Simulation summary

1. ordered Ga$_{0.625}$Al$_{0.375}$Sb$_{0.5}$As$_{0.5}$ [No. 38]: LDA (remark: doubtful: it includes the strain energy of another functional's geometry) energy of mixing from Ga5Al3Sb8 and Ga5Al3As8 in the Amm2 structure 29.84 meV/atom